Calculated properties

Task: estimate the ωB97X-D3(BJ) result for the gas-phase transition state leading from RhCl₃ and HCl to the oxidative-addition product RhHCl₄ (on the triplet surface).
Answer: magnitude of the imaginary vibrational frequency 807 cm⁻¹, sum of Hirshfeld charges on the atoms of the first reactant 0.07 e and net unpaired spin population on the atoms from the first reactant 2.00

Q: What does rev-vdW-DF2//r²SCAN+rVV10 give for AlMe2Cl adsorbed on a free monolayer of h-BN (molecular adsorption, coverage 0.74 nm⁻²) (remark: not checked against measurements)?
A: The E$_{ad}$ with ½ E([AlMe2Cl]2) as the gas-phase reference is 0.12 eV.